Computed values

1. thermal ALD of Ru on Ru(10-15) from Ru(acac)2(CO)2, then O2, doses: 10 Pa for 2 s then 100 Pa for 10 s, with 5 s purges, acac: acetylacetonate: a mean-field microkinetic model on r2SCAN+rVV10//rev-vdW-DF2 (worse than guessing on published processes) (remark: this model missed its lab check; every site acts as a step edge in the model; the precursor already loosens a ligand as it lands; the model has no sink for the precursor's carbon, so any that stays limits growth; saturation is unsure, as dense layers rebuild the surface) ALD window lower temperature limit, 50–400 °C scan 150 °C